Calculated properties

PbGeCSi (space group #6), (001) in-plane biaxial strain of +1.5% by DFT-PBEsol (remark: doubtful) => electronic density of states near the Fermi level (within about 0.2 eV) 0.226 states/eV per atom
Ti4CN3 (space group C2/m) by MS2 => electronic density of states near the Fermi level (within about 0.2 eV) 0.365 states/eV per atom
LiZn2Tl (space group I4/mmm) by DFT-PBE => electronic density of states near the Fermi level (within about 0.2 eV) 0.323 states/eV per atom, average Fermi velocity 10.96 10⁵ m/s
FePdCo2 (space group #139), (001) in-plane biaxial strain of -2.4% by DFT-r2SCAN => electronic density of states near the Fermi level (within about 0.2 eV) 0.761 states/eV per atom, average Fermi velocity 3.828 10⁵ m/s, spin polarisation in the vicinity of the Fermi level -66.83 %, maximum spin magnetic moment on a single atom 3.027 μ_B, strain energy E_s 10.49 meV atom⁻¹, mean in-plane stress (negative in compression) -5.805 GPa
Mn2NiZnAl4 (space group #47) by DFT-r2SCAN => electronic density of states near the Fermi level (within about 0.2 eV) 0.384 states/eV per atom, spin polarisation in the vicinity of the Fermi level -9.38 %, maximum spin magnetic moment on a single atom 3.018 μ_B
Ga2Al2N3As (space group #156), +1.2% shear, axes [0001] and [1-100] by DFT-PBE (remark: doubtful: the average over energy may be far from the value at the Fermi level itself, and can even change the other way) => electronic density of states near the Fermi level (within about 0.2 eV) 0.111 states/eV per atom
PbBi (space group #12), uniaxial [100] strain of -1% by DFT-PBEsol => electronic density of states near the Fermi level (within about 0.2 eV) 0.547 states/eV per atom
rutile-type tungsten(IV) oxide by WC => electronic density of states near the Fermi level (within about 0.2 eV) 0.299 states/eV per atom
B1 lanthanum monotelluride by r²SCAN+D3(BJ) => electronic density of states near the Fermi level (within about 0.2 eV) 0.673 states/eV per atom, average Fermi velocity 6.739 10⁵ m/s
Ba3Al3SiGe2 (space group #155), (0001) in-plane biaxial strain of +4.5% by SCAN => electronic density of states near the Fermi level (within about 0.2 eV) 0.546 states/eV per atom
VC2 (space group P6/mmm), on the lattice of VB2 by DFT-PBE => electronic density of states near the Fermi level (within about 0.2 eV) 0.707 states/eV per atom, maximum spin magnetic moment on a single atom 0.000 μ_B, direction-averaged ω_p 8.742 eV, ħω_p,ab 8.828 eV, unscreened plasma frequency along c 8.567 eV, bulk resistivity × MFP, directional mean 3.794 10⁻¹⁶ Ω m²
SnPbGe2 (space group #115), (110) in-plane biaxial strain of -1% by PW91 (remark: doubtful) => electronic density of states near the Fermi level (within about 0.2 eV) 0.126 states/eV per atom